First-principles data

Calculations on C₁₂H₁₂CoN₄O₄ (C2/c) with r2SCAN+rVV10 yield a stiffness coefficient c46 of -1.7 GPa.
With r2SCAN, we obtain for Mg₃Pt₂ (Immm) a stiffness coefficient c44 of 22.1 GPa, a stiffness coefficient c55 of 40.2 GPa and a stiffness coefficient c66 of 37.4 GPa.
With r2SCAN, we obtain for CoGa₂Se₄ (I4̄) a stiffness coefficient c16 of 0.1 GPa.
With r2SCAN, we obtain for Pd3Zn5 (Cmmm) a stiffness coefficient c44 of 44.9 GPa, a stiffness coefficient c55 of 57.1 GPa and a stiffness coefficient c66 of 78.7 GPa.